Compound & Space group & Case & Method & Remark & Result \\
\hline
aluminium antimonide & F$\bar{4}$3m & $\mathrm{C_{Sb}}$, defect charge of -1 & PBEsol (partly with r2SCAN force constants) + T-matrix & not checked against measurements; the defect's scattering is probably a little low; a charged defect's resonance can depend on the cell's size & lowest phonon scattering resonance frequency (sharp or broad) from phase-shift analysis 2.8 THz \\
α-gallium mononitride & - & nearest-neighbor $\mathrm{Li_{i}}$–$\mathrm{Fe_{Ga}}$ pair, charge 0, Cs symmetry, local vibrational mode: the 5th highest of 6, mostly of atoms other than the defect's Li, in a phonon gap & DFT-r2SCAN & - & mode kinetic energy fraction on N at 1.88 Å from the defect Li atom (higher value of 2 such neighbors) 0.42; KE(N)/KE(mode) for N at 1.88 Å from defect Li (lower ratio of 2 such atoms) 0.40; squared amplitude of the normalized mass-weighted eigenvector on a Ga atom 2.33 Å from the defect Li 0.02; mode kinetic energy fraction on the defect Li 0.02; squared amplitude of the normalized mass-weighted eigenvector on a Fe atom 2.34 Å from the defect Li 0.02; squared amplitude of the normalized mass-weighted eigenvector on a Ga atom 2.36 Å from the defect Li 0.02 \\
the gas-phase ligand exchange MoBr4 + Al(CH3)3 → Mo(CH3)Br3 + Al(CH3)2Br & - & - & transition-state theory with Eckart tunneling on ωB97M-V//ωB97X-D3(BJ) (ωB97X-V for some structures) & not checked against measurements; in ωB97M-V at 300 °C it's limited by collisions, so only an upper bound; one step's saddle wasn't found in DFT; overstated, as the saddle lies below the reactants & log10 of the ratio of reaction rate to collision rate at 100 °C in the high-pressure limit 0.0; log10 of the ratio of reaction rate to collision rate at 200 °C in the high-pressure limit 0.0; log10 of the ratio of reaction rate to collision rate at 300 °C in the high-pressure limit -0.1; log10 of the ratio of reaction rate to collision rate at 400 °C in the high-pressure limit -0.4 \\
fluorinated ($\bar{1}$11) facet of m-ZrO$_2$ carrying 18.0 F per square nanometre & - & reaction Zr(acac)4* → Zr vacancy + Zr(acac)4(g) at a top Zr atom (originally bonded to 6 F; already out on the surface, 6.4 Å from its lattice site), reconstructed surface, 1.33 nm² cell & rev-vdW-DF2//r2SCAN+rVV10 & not checked against measurements; a state may be metastable; crowded by its periodic images; the surface has many rebuilt forms, and lower ones may exist; the surface is metastable, as it has a lower form & etch product desorption energy 2.92 eV \\